{"compound": "kesterite AgCuZnSnSe₄", "system": "substitutional Al impurity at the Zn site, at the defect's most favorable μ limit", "method": "r2SCAN+rVV10 with HSE06 band edges", "formation energy for EF in the middle of the band gap [eV]": 0.25}
{"compound": "Na3NdSc2Te6", "space_group": "C2/m", "system": "Na vacancy, site 2a at 0 0 0, in the growth that favours it most", "method": "r2SCAN+rVV10 with HSE06 band edges", "formation energy for EF in the middle of the band gap [eV]": 0.24}
{"compound": "dmitryivanovite (monocalcium aluminate)", "system": "native Al interstitial, at the defect's most favorable μ limit", "method": "r2SCAN with HSE06 band edges", "remark": "further charges may be stable", "formation energy for EF in the middle of the band gap [eV]": -1.02}
{"compound": "orthorhombic CuInHfS₄", "space_group": "Imma", "system": "vacancy on the Cu sublattice, at the defect's most favorable μ limit", "method": "r2SCAN with HSE06 band edges", "formation energy for EF in the middle of the band gap [eV]": 0.33}